DFT results

formula	symmetry	case	theory	remark	result	observed
PtCo₂Ni	P3m1, No. 156	-	PBEsol	-	net magnetization 1.1 μ_B/atom	-
Mo₂TaSi₆	C222, No. 21	neutral missing Mo atom, 36-atom supercell	PBEsol	-	N(E) within ~0.4 eV of EF 0.311 states/eV per atom	-
VNi3	P63/mmc	-	HSE06	-	N(E) within ~0.4 eV of EF 0.465 states/eV per atom; GH 103.5 GPa; Young's modulus (Voigt–Reuss–Hill average) 271.3 GPa; elastic constant C11 421.8 GPa; elastic constant C12 170.9 GPa; elastic constant C13 136.4 GPa	-
RbCuF3	-	(100) film, about 12 Å thick, with H for the outermost F	r2SCAN	doubtful	DOS spin polarization near EF -20.82 %	-
AlLaO₃	C2/c, No. 15	(001) surface plane, film thickness 11.3 Å	HSE06	-	computed min. direct gap 4.606 eV	bulk AlLaO3 (perovskite, R-3c): band gap 5.6 eV
AlCu₂Ba	Pmmn, No. 59	(010) surface plane, film thickness 10.4 Å	r2SCAN	doubtful	N(E) within ~0.2 eV of EF 0.614 states/eV per atom	-
CuSbSe	Pnma, No. 62	(010) surface plane, film thickness 6.1 Å	TASK	-	EA 3.9 eV	-
GaAgMg₂S₄	I-42m, No. 121	(100) surface plane, film thickness 8.5 Å	HSE06	-	computed bandgap energy 2.6 eV	-
Al₃CuAg	I4mm, No. 107	neutral Cu-on-Ag antisite, 45-atom supercell	r2SCAN	doubtful	N(E) within ~0.4 eV of EF 0.314 states/eV per atom	-
SrTeF₆	C2/m, No. 12	-	r2SCAN	-	computed min. direct gap 4.826 eV	-
Ga₂Zn₂SrBa₂	R-3m, No. 166	neutral missing Sr atom, 28-atom supercell, referenced to the pure elements	HSE06	doubtful: it includes the strain energy of another functional's geometry	defect formation energy 3.1 eV	-
In₅AgLa	P4/mmm, No. 123	-	r2SCAN	-	N(E) within ~0.4 eV of EF 0.423 states/eV per atom	-
Zn₄HgMgTe₆	P3m1, No. 156	-	r2SCAN+SOC	-	formation energy from the elements -0.6 eV per atom	-
H4MnSOCl2	C2	-	rev-vdW-DF2	-	V/N 15 A^3/atom	-
Cd₂MgTe₃	P3m1, No. 156	Bi replacing Te (site 3 of 6), sublattice concentration 1/18	HSE06	-	computed largest eigenvalue gap in the neighborhood of the Fermi level 1.252 eV; computed ε(lowest unoccupied) − ε(highest occupied) 0.000 eV	-
BaMgAg	I4/mmm	(100) surface, 11.8 Å film	PBEsol	-	workfunction 2.9 eV	-